Computed values

1. the gas-phase dissociative ionization e⁻ + toluene → C7H7 (SMILES Cc1[c]cccc1) + H⁺ + 2 e⁻: ωB97M-V//ωB97X-D3(BJ) thermochemical threshold at 0 K 18.27 eV
2. dissociative electron capture by gaseous BHFCl to give BFCl + H⁻: B2GP-PLYP-D3(BJ)//ωB97X-D3(BJ) (remark: not checked against measurements) thermochemical threshold at 0 K 3.95 eV
3. the gas-phase dissociative ionization e⁻ + C2F3Br → CFBr⁺ + CF2 + 2 e⁻, parent molecule: bromotrifluoroethylene: r²SCAN-D4//ωB97X-D3(BJ) thermochemical threshold at 0 K 13.33 eV
4. the gas-phase dissociative electron attachment e⁻ + GaH3(PMe3) → GaH2(PMe3) + H⁻: r²SCAN-D4//ωB97X-D3(BJ) (remark: not checked against measurements) thermochemical threshold at 0 K 2.64 eV
5. the gas-phase dissociative electron attachment e⁻ + PFBr2 → PFBr⁻ + Br: ωB97M-V//ωB97X-D3(BJ) (remark: not checked against measurements) thermochemical threshold at 0 K 1.38 eV
6. the gas-phase ion-pair formation e⁻ + CuCl(SMe2) → Cu(SMe2)⁺ + Cl⁻ + e⁻: PBE0-D3(BJ)//ωB97X-D3(BJ) (remark: not checked against measurements) thermochemical threshold at 0 K 7.03 eV
7. the gas-phase dissociative electron attachment e⁻ + BH3(CO) → BH2(CO)⁻ + H: r²SCAN-D4//ωB97X-D3(BJ) (remark: not checked against measurements) thermochemical threshold at 0 K 2.12 eV
8. dissociative electron capture by gaseous MoCl2(CO)3 to give MoCl(CO)3 + Cl⁻: r²SCAN-D4//ωB97X-D3(BJ) (remark: not checked against measurements; a ground state's spin is unsure) thermochemical threshold at 0 K -0.46 eV
9. gas-phase dissociative electron attachment e⁻ + IrCp(N2) → Ir(N2) + Cp⁻: ωB97M-V//ωB97X-D3(BJ) (remark: not checked against measurements) thermochemical threshold at 0 K 1.68 eV
10. gas-phase electron-impact dissociative ionization TiCl3(NCO) + e⁻ → NCO⁺ + TiCl3 + 2e⁻: ωB97M-V//ωB97X-D3(BJ) (remark: not checked against measurements) thermochemical threshold at 0 K 15.42 eV
11. B(NH2)2⁻ formation by electron attachment to gas-phase BF(NH2)2 with loss of a neutral fluorine atom: CCSD(T)//ωB97X-D3(BJ) (remark: not checked against measurements) thermochemical threshold at 0 K 7.07 eV
12. gas-phase dissociative electron attachment e⁻ + n-C3F7I → CF2ICF2 + CF3⁻, parent molecule: heptafluoro-1-iodopropane: r²SCAN-D4//ωB97X-D3(BJ) (remark: not checked against measurements) thermochemical threshold at 0 K 1.95 eV
13. electron-impact fragmentation of PbOCl gas into the cation PbO⁺ and the atomic anion Cl⁻: PBE0-D3(BJ)//ωB97X-D3(BJ) (remark: not checked against measurements) thermochemical threshold at 0 K 7.56 eV
14. the gas-phase dissociative ionization e⁻ + RuMeF3 → RuF3⁺ + CH3 + 2 e⁻: r²SCAN-D4//ωB97X-D3(BJ) (remark: not checked against measurements; a ground state's spin is unsure) thermochemical threshold at 0 K 12.47 eV
15. electron-impact fragmentation of ZrCl3I gas into the cation ZrCl2I⁺ and the atomic anion Cl⁻: CCSD(T)//ωB97X-D3(BJ) (remark: not checked against measurements) thermochemical threshold at 0 K 9.05 eV
16. the gas-phase ion-pair formation e⁻ + GaMe2(vinyl) → GaMe2⁺ + C2H3⁻ + e⁻: ωB97M-V//ωB97X-D3(BJ) (remark: not checked against measurements) thermochemical threshold at 0 K 8.80 eV